DFT results

## zinc-blende CdSe, (1 1 0) face, thickness t = 8.6 Å
PET-MAD-S 1.6 (machine-learned potential) results
surface energy σ: 0.36 J m-2

## In4AsP3 [P-43m]
PBEsol results
remark: doubtful: it includes the strain energy of another functional's geometry
ΔEf: -0.20 eV per atom

## MgZnHf2O6 [R3, rhombohedral]
r2SCAN results
D_calc: 7.936 g/cc
a-axis lattice constant: 5.258 Å
lattice parameter c: 14.23 Å
average bond length from Zn to its 3 closest atoms: 2.011 Å
average bond length from Mg to its 3 closest atoms: 2.028 Å

## AlBN2 [Cm, monoclinic], (0 1 0) face, thickness t = 6.7 Å
PBEsol results
surface energy σ: 2.15 J m-2

## LaMn2Ir2As12 [C2/m, monoclinic]
PET-OMat-S (machine-learned potential) results
Hill shear modulus: 95.30 GPa
Hill-averaged Young's modulus: 225.7 GPa

## Al2NP [P3m1, trigonal], (11-20) face, thickness t = 3.5 Å
PBE+D3 results
remark: doubtful: it includes the strain energy of another functional's geometry
surface energy σ: 0.55 J m-2

## Cd4ZnS3Se2 [Imm2, orthorhombic]
PET-OMAD-S (machine-learned potential) results
remark: without LO-TO splitting
highest phonon wavenumber at q = 0 (without LO–TO splitting): 305 cm-1

## GeSi2C2Sn [Imm2, orthorhombic], (1 0 0) face, thickness t = 4.7 Å
r2SCAN results
WF: 4.68 eV